DFT results

When Tl2CrTiCl6 (C2) is calculated with DFT (r2SCAN), the total magnetic moment per atom is 0.0 μB per atom.
When rhombohedral Ni3BiSbSe2 (R-3m, rhombohedral) is calculated with DFT (r2SCAN), the total magnetic moment per atom is 0.0 μB per atom.
When monoclinic Mg3GaN3 (P2/m, monoclinic) is calculated with DFT (r2SCAN), the total magnetic moment per atom is 0.0 μB per atom.
We ran r²SCAN+U+rVV10 on cubic CsFeO2 (Fd-3m, cubic) and found that its total magnetic moment per atom is 0.0 μB per atom.
We ran r²SCAN+rVV10 on Mg4CrAsSe3 (P4/nmm) and found that its total magnetic moment per atom is 0.0 μB per atom.
Measurements on Co2TiSi (Fm-3m) find a saturation moment per atom of 0.49 μB (L2_1). When Heusler Co2TiSi is calculated with DFT-PBE, the total magnetic moment per atom is 0.5 μB per atom.
When rhombohedral NaLi4NBr2 (R-3m, rhombohedral) is calculated with DFT (r2SCAN), the total magnetic moment per atom is 0.0 μB per atom.
When Cs2K4BiP (P4/mmm) is calculated with r²SCAN+rVV10, the total magnetic moment per atom is 0.0 μB per atom.
When orthorhombic BaHgSnS4 (Ama2, orthorhombic) is calculated with DFT (r2SCAN), the total magnetic moment per atom is 0.0 μB per atom.
When hexagonal KBaTa2S6 (P-6m2, hexagonal) is calculated with r²SCAN+rVV10, the total magnetic moment per atom is 0.0 μB per atom.
We ran r²SCAN+rVV10 on cubic RhTe2 (rhodium ditelluride) (Pa-3, cubic) and found that its total magnetic moment per atom is 0.0 μB per atom.
We ran r²SCAN+rVV10 on NiAs-type magnesium telluride and found that its total magnetic moment per atom is 0.0 μB per atom.